We ran r²SCAN+rVV10 on tetrakis(dimethylamido)hafnium adsorbed on a full inhibitor layer of aniline (bound by aniline → C6H6N* + ½ H2; 4.3 per nm²), less one molecule per cell, on bare NiAl(110) (0.92 nm² cell) (remark: not checked against measurements; crowded by its periodic images) and found that its molecular adsorption energy (negative if bound) is -0.83 eV.